| crystal | system | theory | remark | shortest interfacial O-Ga bond, adsorbate O to substrate Ga [Å] | shortest interfacial C-O bond, adsorbate C to substrate O [Å] | largest C-O bond length change, adsorbed minus free molecule [Å] | largest-magnitude change in C-C bond length on adsorption (signed) [Å] | largest C-F bond length change, adsorbed minus free molecule [Å] |
|---|---|---|---|---|---|---|---|---|
| hexafluoroacetylacetone (enol) adsorbed on bare β-Ga2O3(010) | coverage 0.73 per nm², intact | r2SCAN+rVV10 | the surface is metastable, as it has a lower form; at best metastable, as a reacted form is lower in r2SCAN+rVV10; a bond of the surface opens | 1.85 | 1.38 | 0.192 | 0.084 | 0.068 |